## AuO2 [Fd-3m]
DFT-LDA results
remark: doubtful: it includes the strain energy of another functional's geometry
formation energy: 0.19 eV per atom

## Cs<sub>2</sub>CuBiI<sub>6</sub> [P4/mmm, #123]
PET-MAD-S 1.6 (machine-learned potential) results
formation energy: -1.04 eV per atom

## HfMoS<sub>5</sub> [I4mm, #107]
LAK results
remark: doubtful: it includes the strain energy of another functional's geometry
formation energy: -0.58 eV per atom

## ZrWO<sub>5</sub> [Pmn2<sub>1</sub>, #31]
DFT-LDA results
formation energy: -2.94 eV per atom